DFT results

RPBE gives zirconium(III) nitride (No. 225) (uniaxial strain ε$_{zz}$, z ⊥ (100), ε$_{xx}$ = ε$_{yy}$ = ε$_{xy}$ = 0) (remark: not checked against measurements; in r2SCAN an instability sets in before the peak) a uniaxial-strain ideal strength σ$_{ideal}$ at the first Cauchy stress maximum of 28.2 GPa and an engineering tensile strain at peak stress of 13.1 %.